According to PBE+D3(BJ), monoclinic PtSSe [C2/m] has an a-axis lattice constant of 11.54 Å, a lattice parameter b of 3.667 Å and a unit cell dimension c of 6.344 Å.
According to GGA-PBE, a substitutional Se impurity at the S site in cubic ZrOS (1 in 8) has an a-axis lattice constant of 5.761 Å, an avg. dopant–NN distance (11 neighbors) of 2.982 Å and a lattice volume change on a per-atom basis of 0.862 %.
According to GGA-PBEsol, tetragonal FeGe₂ [I4/mcm] (remark: not the ground state) has an a-axis lattice constant of 5.808 Å, a unit cell dimension c of 4.881 Å, a D_calc of 8.114 g/cc, an average distance from each atom to its closest neighbor of 2.486 Å and a minimum nearest-neighbour distance of 2.440 Å. Experiment gives FeGe2 (I4/mcm) a = 5.908, c = 4.957 Å (C16) and a density of 7.7 g/cm³ (tetragonal).
According to r²SCAN+rVV10, CdCl2-type CoCl₂ has an a-axis lattice constant of 3.518 Å, a unit cell dimension c of 17.09 Å, a D_calc of 3.530 g/cc, an average distance from each atom to its closest neighbor of 2.426 Å and a mean interlayer d-spacing of 5.697 Å. Experimentally, CoCl2 (R-3m) has a = 3.54 Å (CdCl2 type) and a density of 3.356 g/cm³ (CdCl2 type).